Simulation summary

Cu2MgO4 [Pbcm] by r2SCAN → shear modulus of elasticity 54 GPa, Young's modulus of elasticity 140 GPa
InSbSi2Te6 [R3] by r2SCAN+rVV10 → crystallographic density D_x 5.54 g/cm^3, energy above the lowest-energy combination of other phases -2 meV per atom, cohesive energy per atom 3.23 eV atom⁻¹
CsAlSb4 [Pnma], temperature: 300 by r2SCAN+rVV10 → LTC in the direction of easiest heat flow at 300 K from the phonon Boltzmann equation at the r2SCAN level 3.24 W m⁻¹ K⁻¹, isotopically pure average lattice thermal conductivity at 300 K (r2SCAN, BTE) 1.60 W m⁻¹ K⁻¹, four-phonon contribution to the total scattering rate of heat-carrying phonons at 300 K (BTE, r2SCAN) 13.2 %, phonon mean free path at 50% cumulative lattice thermal conductivity at 300 K (BTE, r2SCAN) 18.2 nm, aa component of the lattice thermal conductivity tensor at 300 K (BTE with r2SCAN force constants) 0.80 W m⁻¹ K⁻¹, lattice contribution to the thermal conductivity along b at 300 K (Boltzmann transport, r2SCAN meta-GGA) 3.24 W m⁻¹ K⁻¹
LiPr2FeO6 [P2_1/c] by r2SCAN → average volume per atom 11.1 Å³/atom
Ti4RhN2 [I4/mmm] by PBEsol → crystallographic density D_x 6.42 g/cm^3, energy above the lowest-energy combination of other phases 32 meV per atom, Fermi-level density of states 0.67 per eV per atom
ordered Ga0.2Al0.8N [R3m] by r2SCAN → incompressibility 208 GPa
PbPtSe3 [R-3] by strained cells' stresses (r2SCAN+rVV10) → longitudinal elastic stiffness given to AMSET 74 GPa
Ba3PbRuO6 [R-3c] by HSE06 → theoretical band gap 1.70 eV
CuAuWTe4 [I222], temperature: 300 by Boltzmann equation in PET-MAD, on a structure that the potential relaxed and DFT didn't → proportion of lattice thermal conductivity due to interband phonon tunnelling at 300 K (Boltzmann transport, machine-learned interatomic potential) 3.09 %, proportion of heat-carrying phonon scattering due to 4-phonon interactions at 300 K (Peierls-Boltzmann equation, machine-learning force field) 11.8 %, MFP below which phonons contribute 50% of κ_lat at 300 K (ML potential, BTE) 37.9 nm, aa component of the lattice thermal conductivity tensor at 300 K (phonon Boltzmann equation, ML interatomic potential) 2.02 W m⁻¹ K⁻¹, κ_ph,b (300 K, MLIP + BTE) 2.42 W m⁻¹ K⁻¹, MLIP-based BTE lattice thermal conductivity along c at 300 K 0.49 W m⁻¹ K⁻¹
AuAlTe2 [Ibam], temperature: 600, bands: hse06, carriers: electrons, doping: 19 by phonons at Γ and the response to a field (r2SCAN+rVV10) → static dielectric constant used in AMSET 9.6, effective polar optical phonon energy ħω_po 36 meV
TiV3O [P4/mmm], spin-orbit: if heavy by r2SCAN → r2SCAN logarithmically averaged phonon energy ħω_log, with the spin-orbit coupling correction if any 26.5 meV, r2SCAN London penetration depth λ_L in the clean limit, including any SOC correction 59 nm, ξ_clean (r²SCAN, incl. spin-orbit coupling correction, if any) 206 nm, superconducting gap variation across the Fermi surface (r2SCAN, SOC-corrected where applicable) 202 %, λ⟨ω²⟩ (r2SCAN, with any SOC correction) 473 meV²
Ni2CrWO8 [Amm2] by r2SCAN → formation energy -1.78 eV atom⁻¹